Simulation summary

Formula & System & Theory & Restoring force on the SiF group at t = 107.8 fs [eV/Å] & Restoring force on the SiF group at t = 136.3 fs [eV/Å] & Restoring force on the SiF group at t = 170.8 fs [eV/Å] \\
\hline
Si0.5Ge0.5 (100) (2×1) dimer-reconstructed surface, one H per dimer atom, partly F-substituted (1.6 F/nm² in place of H) & recoil ejection of SiF from the surface, kick along the outward normal to the group SiF as a whole, which has 1 Si-Si and 2 Si-Ge bonds to the surface and whose Si lies 1.55 Å below the highest atom, 1.22 nm² cell at 0 K, one trajectory after a recoil of 7.872 eV & r2SCAN molecular dynamics & 0.63 & 0.48 & 0.34 \\